Calculated properties

Ti3NiSi4 (space group Pm, #6), ε_biax = +2.25% in the (001) plane
functional: GGA-PBEsol
distance from nickel to the furthest atom in its first coordination sphere: 2.846 Å
out-of-plane strain ε⊥ for the (001) orientation: -3.719 %

PdNi3Ge4 (space group Pm, #6), 1.5 GPa
functional: GGA-PBE
distance from nickel to the furthest atom in its first coordination sphere: 2.875 Å
relative volume change: -1.120 %